Crystal & Symmetry & System & Method & Remark & Result \\
\hline
LuAuSi & P$\bar{6}$m2, hexagonal & (11$\bar{2}$0)-oriented surface, thickness t = 8.5 Å & PBEsol & - & work function 4.37 eV \\
Ba$_{2}$LuWO$_{6}$ & Fm$\bar{3}$m, cubic & - & PBEsol & - & lowest optical phonon at the zone centre (negative if imaginary) 79.34 cm⁻¹ \\
Zr$_{3}$TaS$_{8}$ & R$\bar{3}$m, rhombohedral & ultrathin sheet, 1L & rVV10 & - & work function 5.41 eV \\
chalcopyrite silver thioaluminate & - & Bi$_{\mathrm{Ag}}$ center, 1-in-8 replacement & optB88-vdW & doubtful: it includes the strain energy of another functional's geometry & substitution energy 2.06 eV \\
MgY$_{2}$ & P4/mmm, tetragonal & (110)-oriented surface, thickness t = 5.2 Å & PBEsol & - & work function 3.23 eV \\
triiron carbide (Fe$_{3}$C) & P6$_{3}$22, hexagonal & B$_{\mathrm{i}}$ (q = 0) center, pure-element reservoirs, 24-atom supercell & PBEsol & - & formation energy 0.83 eV \\
HfTa$_{2}$NbC$_{4}$ & R3m, rhombohedral & W$_{\mathrm{Hf}}$ center, 1-in-4 replacement & WC & - & density of states within about 0.4 eV of the Fermi level 0.313 states/eV per atom \\
Zr8Ir5RhCo2 & Cm & - & HSE06 & doubtful: it includes the strain energy of another functional's geometry & formation energy -0.78 eV per atom \\
PtNi$_{5}$ & P$\bar{3}$m1, trigonal & (10$\bar{1}$0)-oriented surface, thickness t = 4.4 Å & r2SCAN & - & magnetic moment 0.78 μB per atom \\
rocksalt scandium monoselenide & Fm$\bar{3}$m, cubic & vanadium on the scandium site, 1-in-16 replacement & PBEsol & - & density of states within about 0.4 eV of the Fermi level 0.636 states/eV per atom; spin polarisation near the Fermi level 7.46 %; net spin moment of the cell 2.82 μB; largest spin moment on one atom 2.449 μB \\
Ni3Sn2Bi & Cmcm & - & r2SCAN & - & formation energy -0.14 eV per atom \\
Ga$_{7}$AlTe$_{3}$Se$_{5}$ & P3m1, trigonal & - & BEEF-vdW & - & formation energy -0.51 eV per atom \\
Ru4Co & R-3m & (0001) surface, 10.6 Å film & PBEsol & doubtful & largest spin moment on one atom 1.146 μB \\
K$_{2}$Li$_{3}$AgV$_{2}$O$_{8}$ & P$\bar{4}$, tetragonal & - & HSE06 & - & density 3.391 g/cm³; mean distance to the nearest neighbour 1.933 Å; lattice constant a 5.388 Å; lattice constant c 7.367 Å; mean distance from Ag to its 4 nearest neighbours 2.347 Å; mean distance from Li to its 4 nearest neighbours 2.084 Å \\
MgHf12In3 & P4/mmm & - & r2SCAN+SOC & doubtful: it includes the strain energy of another functional's geometry & formation energy -0.11 eV per atom \\
Y$_{5}$Ni$_{2}$Te & Fmmm, orthorhombic & O$_{\mathrm{i}}$ (q = 0) center, 32-atom simulation cell & r2SCAN & - & density of states within about 0.4 eV of the Fermi level 0.831 states/eV per atom \\